Computed values

α-cristobalite SiO2(101) with 4.9 single silanols per nm², band of the Si-O stretch of OH bonded to Si (mixed with the bend of OH bonded to Si; motion of the slab's own bonds; 6 modes per cell) at the reacting site before the step O-H* + SiMe3(NMe2) → O-SiMe3* + HNMe2, 1.6 nm² cell | DFT-PBEsol (remark: such values missed their lab check in r2SCAN+rVV10) | harmonic wavenumber (intensity-weighted mean) 906 cm-1
pristine m-HfO₂(1̄11) surface, band of the antisymmetric Hf-O stretch of O bonded to four Hf (one mode per cell) at the reacting site after the step HfCl3* → HfCl2* + Cl* (earlier: HfCl4 dissociates at its bond to Cl), 1.3 nm² per periodic cell | DFT-PBEsol (remark: such values missed their lab check in r2SCAN+rVV10; the product may have lower forms; less sure, as it couples to atoms that were held) | harmonic wavenumber 548 cm-1
clean (0001) surface of ruthenium, band of the rock of CH3 bonded to N (2 modes per cell) at the reacting site after the step NMe2* → NMe* + CH3* (earlier: NMe2 is adsorbed alone), 1.0 nm² per periodic cell | r2SCAN+rVV10 (remark: such values missed their lab check in r2SCAN+rVV10; the product may have lower forms) | harmonic wavenumber (intensity-weighted mean) 1093 cm-1 | harmonic wavenumber with D in place of H 866 cm-1
β-Si₃N₄(0001) with NH₂ and NH coverages of 6.0 and 6.0 nm⁻², band of the N-H stretch of hydrogen-bonded NH2 bonded to Hf and Si (the lower in wavenumber of 2 such; one mode per cell) at the reacting site after the step N-HfCl3* + NH3 → N-HfCl2(NH2)* + HCl (earlier: HfCl4 binds at N-H and loses Cl as HCl), 1.5 nm² per periodic cell | DFT-PBEsol (remark: such values missed their lab check in r2SCAN+rVV10; the product may have lower forms) | harmonic wavenumber 3005 cm-1